First-principles data

Crystal, Space group, Theory, Result
rhombohedral PtNi₆, R-3, EAM (force field), c44 67.64 GPa; ν_VRH 0.326; longitudinal sound velocity vl (polycrystalline) 5.094 km/s; vt (polycrystal) 2.587 km/s; elastic-constant Debye temperature TD 386.5 K
tetragonal Ag₃Cu₂, I4/mmm, MACE-MPA-0 (machine-learned potential), c44 50.56 GPa; ν_VRH 0.363; longitudinal sound velocity vl (polycrystalline) 3.718 km/s; vt (polycrystal) 1.722 km/s; elastic-constant Debye temperature TD 230.9 K
LiNbO3-type ZnSnO₃, R3c, HSE06, c44 79.14 GPa; ν_VRH 0.308; longitudinal sound velocity vl (polycrystalline) 6.726 km/s; vt (polycrystal) 3.541 km/s; elastic-constant Debye temperature TD 526.5 K
rhombohedral Pd₂NiSn₄, R-3m, MACE-MPA-0 (machine-learned potential), c44 37.96 GPa; ν_VRH 0.355; longitudinal sound velocity vl (polycrystalline) 3.769 km/s; vt (polycrystal) 1.787 km/s; elastic-constant Debye temperature TD 216.7 K
rhombohedral CoNi₂Cu, R-3m, EAM (force field), c44 64.14 GPa; ν_VRH 0.299; longitudinal sound velocity vl (polycrystalline) 5.401 km/s; vt (polycrystal) 2.892 km/s; elastic-constant Debye temperature TD 430.1 K
tetragonal Pd₈Cu, I4/mmm, EAM (force field), c44 74.12 GPa; ν_VRH 0.377; longitudinal sound velocity vl (polycrystalline) 4.692 km/s; vt (polycrystal) 2.087 km/s; elastic-constant Debye temperature TD 287.8 K
Pd7Ag2, P-31m, EAM (force field), c44 36.62 GPa; ν_VRH 0.384; longitudinal sound velocity vl (polycrystalline) 4.413 km/s; vt (polycrystal) 1.918 km/s; elastic-constant Debye temperature TD 260.7 K
Cd2Zn2S3Se, R3m, SevenNet-0 (machine-learned potential), c44 16.00 GPa; ν_VRH 0.350; longitudinal sound velocity vl (polycrystalline) 4.251 km/s; vt (polycrystal) 2.041 km/s; elastic-constant Debye temperature TD 236.8 K
tetragonal Hg₃ZnSe₄, I-42m, PBEsol, c44 25.15 GPa; ν_VRH 0.358; longitudinal sound velocity vl (polycrystalline) 3.203 km/s; vt (polycrystal) 1.507 km/s; elastic-constant Debye temperature TD 168.2 K
CdZnSiGeAs4, I-4, PET-OMat-S (machine-learned potential), c44 42.36 GPa; highest Γ-point phonon frequency of the simulation cell 354.6 cm-1; CdZnSi₂As₄–CdZnGe₂As₄ mixing energy (I-4 endmembers as reference) 3.048 meV per atom; ν_VRH 0.265; longitudinal sound velocity vl (polycrystalline) 4.499 km/s; vt (polycrystal) 2.542 km/s
tetragonal Mg₅HfAg₄, P4/mmm, PET-OMAD-S (machine-learned potential), c44 56.83 GPa; ν_VRH 0.313; longitudinal sound velocity vl (polycrystalline) 4.042 km/s; vt (polycrystal) 2.109 km/s; elastic-constant Debye temperature TD 266.2 K
hexagonal Ti₂ZnAl₃, P6₃/mmc, PET-OMAD-S (machine-learned potential), c44 70.48 GPa; ν_VRH 0.215; longitudinal sound velocity vl (polycrystalline) 7.031 km/s; vt (polycrystal) 4.237 km/s; elastic-constant Debye temperature TD 562.0 K